Calculated properties

Formula, System, Method, Bond length H-C (the shortest at the defect) [Å], Mean distance from C to 3 C neighbours (for the defect's C) [Å]
beta-SiC, "H–C defect pair (Hᵢ–C_Si), 3C polytype, charge 0, C3v symmetry", RPBE at r2SCAN's lattice, 1.101, 1.572